First-principles data

r²SCAN+rVV10 run on perovskite CaTiO3 with 4 K for Ca and 4 Ta for Ti in 8 formula units, one quasi-random cell, stress-free (remark: not checked against measurements; the perovskite cell's tilts and polarity may come from its cation order) finished: energy of formation from the perovskites, 0.5 CaTiO₃ + 0.5 KTaO₃ = 174.2 meV per formula unit